When MgCo3O6 (C2/m) is calculated with r²SCAN+U, the mass density is 5.04 g/cm^3 and the energy relative to the most stable decomposition products is 68 meV per atom.
When NaLuMnSc2F12 (P3) is calculated with DFT (r2SCAN), the mass density is 4.98 g/cm^3, the energy relative to the most stable decomposition products is 38 meV per atom and the cohesive energy Ec is 5.47 eV per atom.
We ran HSEsol on Ag2SnTe2 (P4/nmm) and found that its net magnetic moment μ is 0.00 μB per atom.
We ran DFT (r2SCAN) on BaMn7O12 (Pm) and found that its theoretical Eg (direct) is 0.75 eV.
When CoMo(OH)6 (P21) is calculated with r²SCAN+U+rVV10, the theoretical Eg (direct) is 2.13 eV.
When ThFe4P2 (P42/mnm) is calculated with DFT (r2SCAN), the mass density is 8.46 g/cm^3, the energy relative to the most stable decomposition products is 56 meV per atom, the cohesive energy Ec is 5.07 eV per atom and the electronic DOS g(EF) is 0.43 per eV per atom.
We ran hybrid DFT (HSE06) on BaLaScHfO6 (R3) and found that its net magnetic moment μ is 0.00 μB per atom.
When Ba3La2Fe3O12 (R3) is calculated with a learned potential, which relaxed it where DFT didn't, the relaxed volume (MLIP only) is 13.24 Å3/atom, the ML-potential formation energy at its own relaxed geometry is -2.566 eV per atom and the E_hull (ML potential only, no DFT relaxation) is 78 meV per atom.